{"compound": "ordered Sn₀.₂₅Si₀.₇₅(010) surface", "space_group": "Imm2", "system": "film thickness: 19.8 Å, termination: H", "method": "DFT (r2SCAN)", "computed direct band gap [eV]": 0.462}
{"compound": "epsilon-Ni₃N", "system": "neutral N self-interstitial (Nᵢ), 24 atoms per supercell", "method": "AM05", "DOS within ~0.4 eV of EF [states/eV per atom]": 0.606}
{"compound": "Fe1 Pt5(110) surface", "space_group": "P4/mmm", "system": "t_film = 7.7 Å", "method": "DFT (r2SCAN)", "spin polarization P close to the Fermi level [%]": -13.02, "largest local spin magnetic moment μ_spin [Bohr magnetons]": 3.424}
{"compound": "Ga3AlB4N8", "space_group": "Pm", "system": "C substituting for N (site 2 of 8), 6.25% C", "method": "DFT-LDA", "computed ε(lowest unoccupied) − ε(highest occupied) [eV]": 0.000}
{"compound": "Au4 K4 S1 Se7", "space_group": "Imm2", "method": "MACE-MPA-0 (machine-learned potential)", "volume [Å³ per atom]": 29.7}
{"compound": "Ag2SnSe3", "system": "(010) film, about 13 Å thick ({110} on the underlying cubic axes), with Te for the outermost Se", "method": "DFT (r2SCAN)", "DOS within ~0.2 eV of EF [states/eV per atom]": 0.142}
{"compound": "As1 In6 P4 Sb1", "space_group": "C2", "system": "neutral missing P atom (v_{P}) (site 3 of 4), 36-atom host supercell, chemical potentials taken from the elemental phases", "method": "DFT (PBEsol)", "formation energy [eV]": 2.30}
{"compound": "C1 F2 N2 Sr2(112̄0) surface", "space_group": "P3̄m1", "system": "t_film = 4.0 Å", "method": "hybrid DFT (HSE06)", "⟨dNN⟩ [Å]": 1.879, "film thickness measured between the outermost atomic centers [Å]": 2.128, "closest atom–atom distance [Å]": 1.224}